Calculated properties

B3AlSb3As (Amm2), at 1.5 GPa by HSE => calculated electronic band gap 1.10 eV
Cs2HgPo2 (C2/m), +1.5% uniaxial strain parallel to [001] by B1WC => calculated electronic band gap 1.55 eV